{"compound": "rhombohedral Cs₃Rb₃NiF₈", "space_group": "No. 166", "method": "r2SCAN+U", "mean Bader effective charge QB of Cs [e]": 0.90, "mean Bader effective charge QB of Rb [e]": 0.89, "mean Bader effective charge QB of Ni [e]": 1.48, "mean Bader effective charge QB of F [e]": -0.86}